Relaxed structures from a DFT study of the recoil ejection of O from the surface of initially bare cubic TaN(100), then modified (added O: 1.3 per nm²)

They can include metastable forms, forms that only their symmetry keeps from distorting, and reference structures, such as a clean host or a free molecule. Many lattices were held, and may come from another functional. Learned potentials proposed many of the starting structures, and made any amorphous part.

A slab (32 N, 1 O and 32 Ta atoms), relaxed in r2SCAN with the first 32 atoms held:
65
Lattice="8.7743 0 0 0 8.7743 0 0 0 22.9" pbc="T T F"
N 0 0 2
Ta 2.194 0 2
N 4.387 0 2
Ta 6.581 0 2
Ta 0 2.194 2
N 2.194 2.194 2
Ta 4.387 2.194 2
N 6.581 2.194 2
N 0 4.387 2
Ta 2.194 4.387 2
N 4.387 4.387 2
Ta 6.581 4.387 2
Ta 0 6.581 2
N 2.194 6.581 2
Ta 4.387 6.581 2
N 6.581 6.581 2
Ta 0 0 4.194
N 2.194 0 4.194
Ta 4.387 0 4.194
N 6.581 0 4.194
N 0 2.194 4.194
Ta 2.194 2.194 4.194
N 4.387 2.194 4.194
Ta 6.581 2.194 4.194
Ta 0 4.387 4.194
N 2.194 4.387 4.194
Ta 4.387 4.387 4.194
N 6.581 4.387 4.194
N 0 6.581 4.194
Ta 2.194 6.581 4.194
N 4.387 6.581 4.194
Ta 6.581 6.581 4.194
N 0.116 0.117 6.408
N 4.497 0.153 6.416
N 6.461 2.075 6.379
Ta 4.248 2.336 6.442
Ta 2.334 4.247 6.442
N 0.15 4.498 6.415
N 4.537 4.54 6.387
N 2.075 6.46 6.379
N 6.468 6.468 6.408
N 2.098 2.098 6.496
Ta 8.694 2.295 6.491
Ta 6.712 4.28 6.487
Ta 4.279 6.714 6.486
Ta 8.683 6.682 6.488
Ta 2.294 8.694 6.493
Ta 6.682 8.683 6.487
Ta 6.638 2.227 8.448
Ta 4.406 4.405 8.437
Ta 2.224 6.641 8.448
Ta 8.719 4.429 8.473
Ta 6.599 6.6 8.474
Ta 4.428 8.722 8.474
Ta 8.732 8.733 8.479
N 4.354 2.191 8.641
N 2.19 4.355 8.637
N 2.214 0.056 8.732
N 0.054 2.216 8.73
N 6.577 0.035 8.844
N 0.034 6.578 8.846
N 6.574 4.402 8.854
N 4.399 6.575 8.85
Ta 2.186 2.188 9.183
O 2.215 2.221 10.91
